Simulation summary

Compound; System; Theory; Result
the reaction HCHO* → HCO* + H* on Ru(0001) precovered with 2.0 CH2CHCHCH2 per nm²; 1.02 nm² cell; rev-vdW-DF2; "carbon-hydrogen distance in the activated complex (bond being broken) 1.51 Å; ν_imag of the transition state (magnitude, slab frozen) 751 cm⁻¹; net Bader charge of the adsorbate at the transition state -0.70 e; ΔE_ZPE‡ for the forward reaction -0.14 eV"
elementary step CH2CH(CH)O* + O* → CHCH(CH)O* + OH* on Ir(100); -; rev-vdW-DF2; "carbon-hydrogen distance in the activated complex (bond being broken) 1.43 Å; r(H···O) of the newly forming bond in the transition structure 1.25 Å; ν_imag of the transition state (magnitude, slab frozen) 1602 cm⁻¹; net Bader charge of the adsorbate at the transition state -1.24 e; ΔE_ZPE‡ for the forward reaction -0.18 eV"